DFT results

| crystal | symmetry | theory | result |
|---|---|---|---|
| La₁₆Ni₈O₃₃ | I4̄ | r2SCAN+U | number of 2p electrons per oxygen atom in filled states 4.9; band center ε_2p − EF of occupied O states -3.00 eV |
| YPdGe3 | Cmmm | r2SCAN | number of 4d electrons per yttrium atom in filled states 2.1; band center ε_4d − EF of occupied Y states -2.62 eV; number of 4d electrons per palladium atom in filled states 9.2; band center ε_4d − EF of occupied Pd states -4.41 eV; number of 4s electrons per germanium atom in filled states 1.4; band center ε_4s − EF of occupied Ge states -9.09 eV |
| Bi₂CmO₄Br | P4/mmm | r2SCAN | occupation number n_5f per Cm atom 7.1; occupied Cm 5f band center relative to the VBM -1.23 eV; number of 2p electrons per oxygen atom in filled states 4.9; occupied O 2p band center relative to the valence band maximum -3.38 eV; number of 4p electrons per bromine atom in filled states 5.6; occupied Br 4p band center relative to the valence band maximum -2.63 eV |
| Ba₆P₃Br₂Cl | P3̄m1 | r2SCAN+rVV10 | number of 5p electrons per barium atom in filled states 6.0; occupied Ba 5p band center relative to the valence band maximum -12.74 eV; number of 3p electrons per phosphorus atom in filled states 5.0; occupied P 3p band center relative to the valence band maximum -0.32 eV; number of 4p electrons per bromine atom in filled states 5.8; occupied Br 4p band center relative to the valence band maximum -4.11 eV |
| Sc₆Cu₂Ga | Immm | r2SCAN | number of 4p electrons per gallium atom in filled states 3.0; band center ε_4p − EF of occupied Ga states -2.04 eV |
| La₂Rh₂AuSi₃ | Amm2 | r2SCAN | number of 5d electrons per lanthanum atom in filled states 2.2; band center ε_5d − EF of occupied La states -2.76 eV; number of 4f electrons per lanthanum atom in filled states 0.2; band center ε_4f − EF of occupied La states -2.18 eV; number of 4d electrons per rhodium atom in filled states 8.3; band center ε_4d − EF of occupied Rh states -3.30 eV |
| C₁₄H₃₀N₈O₄Pt | P1̄ | r2SCAN+rVV10 | number of 5d electrons per platinum atom in filled states 8.5; occupied Pt 5d band center relative to the valence band maximum -1.94 eV; number of 2p electrons per carbon atom in filled states 2.6; occupied C 2p band center relative to the valence band maximum -6.25 eV; number of 2p electrons per oxygen atom in filled states 4.6; occupied O 2p band center relative to the valence band maximum -4.23 eV |
| Ba₅Pd₃ | C2/m | r2SCAN | number of 5p electrons per barium atom in filled states 6.0; band center ε_5p − EF of occupied Ba states -14.26 eV; number of 4d electrons per palladium atom in filled states 9.7; band center ε_4d − EF of occupied Pd states -2.66 eV |